DFT results

Sr$_{8}$Ba$_{7}$RbO$_{16}$ (10-17) surface (C2/m, no. 12); r2SCAN; γ$_{surf}$: 0.64 J m⁻²
Ba2ZnSe3 (Pnma), (110) surface; r2SCAN+rVV10; γ$_{surf}$: 0.63 J m⁻²
AuEr$_{2}$ (210) surface (Pnma, no. 62); r2SCAN; γ$_{surf}$: 1.23 J m⁻²
Ca3Ag2Al7 (R-3m), (10-11) surface; r2SCAN; γ$_{surf}$: 1.00 J m⁻²
monazite lanthanum phosphate (001) surface; r2SCAN; γ$_{surf}$: 0.71 J m⁻²
TiHf$_{2}$Si$_{2}$ (201) surface (P4/mbm, no. 127); r2SCAN; γ$_{surf}$: 2.08 J m⁻²
Mo$_{5}$Ta$_{2}$ (20-25) surface (R-3m, no. 166); r2SCAN; γ$_{surf}$: 3.31 J m⁻²
Ta6CN2 (P-31m), (20-21) surface; r2SCAN; γ$_{surf}$: 3.08 J m⁻²
CuYTe$_{2}$ (100) surface (P2/m, no. 10); r2SCAN+rVV10; γ$_{surf}$: 0.26 J m⁻²
VO (vanadium monoxide) (Pmmn, no. 59), (101) face; r2SCAN+U+rVV10; γ$_{surf}$: 1.63 J m⁻²
PdMgSr (112) surface (Pnma, no. 62); r2SCAN; γ$_{surf}$: 0.72 J m⁻²
SnHf$_{7}$O$_{16}$ (101) surface (P1, no. 1); r2SCAN; γ$_{surf}$: 1.26 J m⁻²
Bi$_{4}$As$_{3}$S (20-1) surface (Pm, no. 6); r2SCAN+rVV10; γ$_{surf}$: 0.45 J m⁻²
Sr2NiTaO6 (I4/m), (110) surface; r2SCAN; γ$_{surf}$: 1.32 J m⁻²
Rh$_{3}$HfB (110) surface (Pm-3m, no. 221); r2SCAN+rVV10; γ$_{surf}$: 2.70 J m⁻²
GaBe$_{2}$Hf$_{2}$ (100) surface (P4/mbm, no. 127); r2SCAN; γ$_{surf}$: 2.34 J m⁻²